{"compound": "Cr8Ru", "space_group": "I4/mmm", "method": "DFT-HSE06", "computed E_gap [eV]": 0.00}
{"compound": "MgCd2Zn3Te6", "space_group": "Pm", "system": "Hg incorporated on the Zn sublattice (site 3 of 3), 1 out of 12", "method": "DFT-HSE06", "computed widest band gap in the vicinity of the Fermi level [eV]": 1.788, "computed highest occupied to lowest unoccupied eigenvalue gap [eV]": 1.788}
{"compound": "ordered Hf0.5Zr0.5S0.25Se1.75", "space_group": "P3m1", "system": "neutral S-site vacancy, 48-atom cell, chemical potentials of the pure elements", "method": "SevenNet-0+D3(BJ) (machine-learned potential)", "ΔE_f [eV]": 3.22}
{"compound": "CoPtNi3Al3", "space_group": "P4mm", "method": "DFT-r2SCAN", "lattice constant a [Å]": 2.832, "c lattice constant [Å]": 11.83}
{"compound": "ZrTiSi", "system": "(001)-oriented film, thickness ≈ 7 Å, indices referred to the ordered cell, Hf substituted for the outermost Zr", "method": "DFT-HSE06", "D(E) averaged from about 0.2 eV below to about 0.2 eV above E_F [states/eV per atom]": 0.611}
{"compound": "Sc2V3O8 (100)", "space_group": "C2/m", "system": "d_slab = 5.0 Å", "method": "DFT-r2SCAN", "E_vac − E_CBM [eV]": 1.13}
{"compound": "PdNi2Sn", "space_group": "P4/mmm", "method": "DFT-HSE06", "bulk elastic modulus [GPa]": 174}
{"compound": "ordered MgGeP0.5Sb0.5As", "space_group": "C2", "method": "PET-OMat-S (machine-learned potential)", "heat of formation [eV atom⁻¹]": -0.21}
{"compound": "BaCoO3 (010)", "space_group": "Cmcm", "system": "d_slab = 9.6 Å", "method": "DFT-HSE06", "computed E_gap [eV]": 2.26}
{"compound": "ordered In0.625Ga0.375Te0.5Se0.5", "space_group": "Pm", "method": "r²SCAN+D3(BJ)", "lattice constant a [Å]": 7.052, "unit-cell edge length b [Å]": 4.070, "c lattice constant [Å]": 17.50}
{"compound": "K6O2Se", "space_group": "P-31m", "method": "DFT-HSE06", "computed E_gap [eV]": 1.94}
{"compound": "rutile HfO2", "space_group": "P42/mnm", "system": "(001) surface, 6.4 Å film", "method": "DFT-r2SCAN", "ionisation energy [eV]": 6.70}